First-principles data

We ran DFT-HSE06 on PbN3Br (space group P21/m) (on the lattice of PbN3Cl) and found that its optical absorption threshold at 10 per micron is 3.932 eV, its reflectance (589 nm) is 17.26 %, its real refractive index (589 nm) is 2.421, its extinction coefficient at 589 nm is 0.000, its real refractive index (193 nm) is 2.169 and its extinction coefficient at 193 nm is 1.773.
When trigonal Ga$_{2}$AlAg$_{3}$S$_{6}$ (space group P31c) is calculated with HSEsol, the optical absorption threshold at 10 per micron is 2.945 eV, the reflectance (589 nm) is 25.61 %, the real refractive index (589 nm) is 3.050, the extinction coefficient at 589 nm is 0.002, the real refractive index (193 nm) is 2.480 and the extinction coefficient at 193 nm is 1.803.